Simulation summary

According to HSE06, interstitial C in beta-Ga2O3 (space group C2/m) (net spin 1 μB at charge +3 and 0 μB at charge +2, in a metastable form at charge +2) (remark: one charge is never the lowest (negative U); a lower electronic state was found; such values missed their lab check) has a relaxation energy (charge +3, from the geometry of charge +2) of 2.12 eV and a relaxation energy (charge +2, from the geometry of charge +3) of 1.99 eV.
According to scalar-relativistic CCSD(T), a single gas-phase pair of neutral N and Ta atoms (spin treatment: unrestricted, state: lowest found) (remark: unlike r2SCAN's) has a net number of unpaired spins (1.2 Å apart) of 0.00.
At the ωB97X-D3(BJ) level, the post-reaction complex of the gas-phase protolysis HfF4 + HI → HfF3I + HF (in the singlet electronic state) shows a H-F distance (bond that the reaction forms) of 0.95 Å and a H-F Mayer bond order (bond that the reaction forms) of 0.87.
According to PBE0-D3(BJ)//ωB97X-D3(BJ), the gas-phase conversion of Hf(CH3O)4 to Hf(CH3O)3Cl via protonolysis by HCl with release of CH3OH (remark: the same calculation in ωB97M-V missed its lab check on transition metals' reaction enthalpies) has a reaction enthalpy at 298 K of -40.4 kJ/mol.